| Compound | Space group | System | Method | Remark | E_f − E_f,min for C sites, Al-rich limit bounded by zero native defect formation energy [eV] | E_f − E_f,min for C sites, W-rich limit bounded by zero native defect formation energy [eV] | ΔE_f relative to the most stable C site (midpoint chemical potentials) [eV] |
|---|---|---|---|---|---|---|---|
| WAl5 | P6322, No. 182 | C interstitial defect | r²SCAN | not checked against measurements | 0.00 | 0.00 | 0.00 |